Calculated properties

α-cristobalite SiO2(101) with 4.9 Q³ silanols/nm², surface O atom (bonded to Si, and to Hf of the adsorbate; 0.3 Å below the adsorbate-free surface's top heavy atom) beside the adsorbed product of the step Hf-O-H* + SiH(NMe2)3 → Hf-O-SiH(NMe2)2* + HNMe2 (earlier: HfCl4 binds at O-H and loses Cl as HCl, then H2O replaces the grafted group's Cl with OH, releasing HCl (three times)), surface concentration Γ = 0.61 nm⁻²
functional: PBEsol ΔSCF on r2SCAN+rVV10 geometries
remark: its lab check passed, but had no case like this; the product may have lower forms
O 1s BE (vs. E_vac of the adsorbate-free surface, one-point calibration to experiment): 536.89 eV
oxygen 1s core-electron binding energy shift (ΔCEBE) from the same level in the substrate: -1.05 eV

dissociation of HOF into OF and H in the gas phase
functional: B2GP-PLYP-D3(BJ)//ωB97X-D3(BJ)
remark: not checked against measurements
bond dissociation energy D_0: 4.09 eV

OH-terminated amorphous Al2O3 (7.2 OH nm⁻²), H2O adsorbed on a full inhibitor layer of bis(dimethylamino)dimethylsilane (bound by SiMe2(NMe2)2 + H* → SiC4H12N* + C2H7N; 1.8 per nm²), supercell area of 1.11 nm²
functional: transition-state theory on rev-vdW-DF2//r2SCAN+rVV10
remark: r2SCAN+rVV10 missed its lab check on layers' densities and losses; one patch of a glass that a learned potential made; the slab has a lower form
Arrhenius activation energy of molecular desorption at 250 °C: 0.59 eV
log10 of the molecular desorption rate constant in s⁻¹ at 150 °C: 9.9
log10 of the molecular desorption rate constant in s⁻¹ at 250 °C: 11.2
log10 of the molecular desorption rate constant in s⁻¹ at 350 °C: 12.1
log10 of the molecular desorption rate constant in s⁻¹ at 450 °C: 12.8

single Pd adatom at an A-type step on Pd(111)
functional: transition-state theory on r2SCAN+rVV10 with PBEsol's prefactor
remark: this method missed its lab check on barriers; the slab's magnetism may be an artefact
single-path rate of adatom descent at the step via the hopping mechanism at 25 °C: 5.6 s⁻¹
single-path rate of adatom descent at the step via the hopping mechanism at 100 °C: 1200 s⁻¹
single-path rate of adatom descent at the step via the hopping mechanism at 250 °C: 530000 s⁻¹
single-path rate of adatom descent at the step via the hopping mechanism at 400 °C: 1.5e+07 s⁻¹

dissociative electron attachment to gas-phase C2F3Cl yielding CFClCF⁻ + F, parent molecule: chlorotrifluoroethylene
functional: r2SCAN-D4//ωB97X-D3(BJ)
remark: not checked against measurements
thermochemical threshold Eth(0 K): 2.99 eV

amorphous oxide with a metal composition of In:Ga:Zn = 5:1:3, O vacancy (charge +1; the missing O was bonded to 4 In; nearest metals In at 2.0 Å, In at 2.0 Å, In at 2.3 Å, In at 3.6 Å and In at 3.7 Å)
functional: HSE06 on r2SCAN geometries
remark: not checked against measurements; a learned potential made the glass; it may ionize in a larger cell; this form is never the stable one in HSE06
RMS field spread σB of the whole In, Ga and H EPR hyperfine pattern about its center of gravity: 214.4 mT
standard deviation σ of the entire In, Ga and H hyperfine pattern in ESR after removing the nucleus with the largest contribution: 139.7 mT
effective fraction of the ~170-atom cell over which the spin is delocalised (participation ratio): 0.079

dimerized Si(100) (2×1) with a monolayer of Cl, one on each dimer atom, C atom (in C6H10; bonded to 2 H and 2 C; one of 2 alike) of reacted 3-hexyne (turned into C6H10Cl (with Cl from the slab, on Si)), surface concentration Γ = 0.85 nm⁻²
functional: HSE06 ΔSCF on r2SCAN+rVV10 geometries
remark: other products may be lower
C 1s BE (vs. E_vac of the adsorbate-free surface, one-point calibration to experiment): 290.10 eV

As-substituted Si3Ge (P-4m2, 12.5% of the Ge sublattice, dopant concentration 1.5×10²¹ cm⁻³), neutral dopants arranged periodically in an ordered alloy, fixed undoped r2SCAN cell, without spin-orbit interaction
functional: TASK on r2SCAN geometries
remark: not checked against measurements
ratio of free-electron concentration to dopant concentration: 1

pristine Cu(111), surface Cu atom (bonded to 9 Cu, and to Cl of the adsorbate; 0.1 Å above the adsorbate-free surface's top heavy atom; one of 3 alike) beside intact adsorbed TaCl5, surface concentration Γ = 1.14 nm⁻²
functional: r2SCAN+rVV10
length of the shortest copper–copper bond: 2.52 Å
maximum Cu–Cu bond length: 2.55 Å
distance from surface Cu to the bonded Cl atom of the adsorbate: 2.42 Å

amorphous oxide with a metal composition of In:Ga:Zn = 2:1:1, O atom (bonded to 2 In, 1 Ga and 1 Zn; 3.17 Å from the defect) at an O vacancy (charge 0; the missing O was bonded to 3 In and 1 Ga; nearest metals In at 1.5 Å, In at 1.9 Å, Ga at 2.4 Å, In at 2.8 Å and Zn at 3.2 Å)
functional: LAK on r2SCAN geometries
remark: such values missed their lab check; a learned potential made the glass; includes a lasting rearrangement of the glass
¹⁷O quadrupolar coupling constant C_Q: 3.46 MHz

gas-phase abstraction Ir(EtCp)(chd) + OH → Ir(cyclo[C(CH2CH2)CHCHCHCH])(chd) + H2O, chd: 1,3-cyclohexadiene
functional: ωB97M-V//ωB97X-D3(BJ)
remark: this method missed its lab check on transition metals' reaction enthalpies
enthalpy change from reactants to products at 298 K: -66.7 kJ/mol
ΔG of reaction at 100 °C and 1 bar: -71.7 kJ/mol
ΔG of reaction at 200 °C and 1 bar: -73.4 kJ/mol
ΔG of reaction at 300 °C and 1 bar: -75.1 kJ/mol
ΔG of reaction at 400 °C and 1 bar: -77.0 kJ/mol

pristine W(110), Cl atom (in Cl2MoO; bonded to Mo, and to 2 W of the surface) of the adsorbed product of the step MoO2Cl2 → MoOCl2* + O*, surface concentration Γ = 0.88 nm⁻²
functional: RPBE ΔSCF on r2SCAN+rVV10 geometries
remark: not checked against measurements; the product may have lower forms
Cl 2p3/2 BE shift (after adding the work function of the surface without adsorbates, reference: Cl attached to Mo in MoO2Cl2 vapor): -2.74 eV

(2×2)-O_fcc/Ir(111) at θ_O = 0.25, surface O atom (bonded to 3 Ir, and to Zr of the adsorbate; 0.2 Å above the adsorbate-free surface's top heavy atom) beside intact adsorbed ZrCp(NMe2)3, surface concentration Γ = 0.98 nm⁻²
functional: RPBE ΔSCF on r2SCAN+rVV10 geometries
remark: its lab check passed, but had no case like this
BE(O 1s) relative to the Fermi edge with single-line experimental calibration: 530.24 eV

dissociation of HfCl4(AsH3) into HfCl3(AsH3) and Cl in the gas phase
functional: ωB97M-V//ωB97X-D3(BJ)
remark: not checked against measurements
bond dissociation energy D_0: 5.12 eV

IrSi (iridium monosilicide) (Pnma), Si_Ir-V_Ir pair
functional: RPBE
remark: the same calculation in r2SCAN missed its lab check on diffusion in compounds; the perfect crystal would probably distort at 0 K; the crystal distorts easily, so it may depend on the cell; may not be converged with the cell's size
effective energy of formation of the defect at 300 °C, stoichiometric crystal: 4.74 eV

monoclinic zirconia, vacant Zr site, total spin moment of 0 μB in the -2 charge state and 1 μB in the -3 charge state, with a metastable structure in the -2 charge state
functional: HSE06 hybrid DFT
remark: one charge is never the lowest (negative U); one vibration describes it poorly; from an extrapolated curve; such values missed their lab check
Huang–Rhys factor S for relaxation in charge state -2 from the geometry of charge state -3: 49
Huang–Rhys factor S for relaxation in charge state -3 from the geometry of charge state -2: 140